DFT results

At the r²SCAN level, VMn4Ru in C2 shows a calculated energy gap of 0.00 eV.